Y3Fe6Al2 (Im-3m); r2SCAN; states at the Fermi level per eV per atom of its element (Y 4d) 0.42; states at the Fermi level per eV per atom of its element (Fe 3d) 0.77; states at the Fermi level per eV per atom of its element (Al 3p) 0.24
monoclinic Pd9Ca2As3 (No. 15); r2SCAN; states at the Fermi level per eV per atom of its element (Ca 3d) 0.23; states at the Fermi level per eV per atom of its element (Pd 4d) 0.37; states at the Fermi level per eV per atom of its element (As 4s) 0.093; states at the Fermi level per eV per atom of its element (As 4p) 0.55
orthorhombic BiPd3As (No. 71); r2SCAN; states at the Fermi level per eV per atom of its element (Pd 4d) 0.30; states at the Fermi level per eV per atom of its element (Bi 6s) 0.064; states at the Fermi level per eV per atom of its element (Bi 6p) 0.55; states at the Fermi level per eV per atom of its element (As 4s) 0.088; states at the Fermi level per eV per atom of its element (As 4p) 0.51
Y2Mn12GaGe11 (P6mm); r2SCAN; states at the Fermi level per eV per atom of its element (Y 4d) 0.28; states at the Fermi level per eV per atom of its element (Mn 3d) 0.50; states at the Fermi level per eV per atom of its element (Ga 4s) 0.027; states at the Fermi level per eV per atom of its element (Ga 4p) 0.24; states at the Fermi level per eV per atom of its element (Ge 4s) 0.009; states at the Fermi level per eV per atom of its element (Ge 4p) 0.12
orthorhombic Cr6V5Ti (No. 71); r2SCAN; states at the Fermi level per eV per atom of its element (Ti 3d) 0.51; states at the Fermi level per eV per atom of its element (V 3d) 1.05; states at the Fermi level per eV per atom of its element (Cr 3d) 0.68
rhombohedral Ir3LuRa4O12 (No. 166); r2SCAN; states at the Fermi level per eV per atom of its element (Ra 6d) 0.061; states at the Fermi level per eV per atom of its element (Lu 5d) 0.055; states at the Fermi level per eV per atom of its element (Lu 4f) 0.028; states at the Fermi level per eV per atom of its element (Ir 5d) 1.24; states at the Fermi level per eV per atom of its element (O 2p) 0.26
Sc5Ni2 (Ibam); r2SCAN; states at the Fermi level per eV per atom of its element (Sc 3d) 0.86; states at the Fermi level per eV per atom of its element (Ni 3d) 0.31
tetragonal IrCoYSi2 (No. 119); r2SCAN; states at the Fermi level per eV per atom of its element (Y 4d) 0.51; states at the Fermi level per eV per atom of its element (Co 3d) 0.52; states at the Fermi level per eV per atom of its element (Ir 5d) 0.27; states at the Fermi level per eV per atom of its element (Si 3p) 0.17